Computed values

V6Mn5Fe in Immm by r2SCAN+SOC → iron orbital moment m_orb for S ∥ c 0.041 Bohr magnetons, orbital moment μ_L of Fe for spins parallel to the a axis 0.041 Bohr magnetons
Co3In2S2 in R-3m by r2SCAN+SOC → μ_orb of Co (spins ∥ [1 −1 −4]) 0.054 Bohr magnetons
CoNiIr₂ in I-4m2, #119 by r2SCAN+SOC → Co orbital moment for magnetization along [1 0 −0.85] 0.076 Bohr magnetons
WFePt6 in C2/m by r2SCAN+SOC → μ_orb of W (spins ∥ [3 0 −1]) 0.024 Bohr magnetons, μ_orb of Fe (spins ∥ [3 0 −1]) 0.110 Bohr magnetons, W orbital magnetic moment (spin quantization axis along b) 0.017 Bohr magnetons, Fe orbital magnetic moment (spin quantization axis along b) 0.086 Bohr magnetons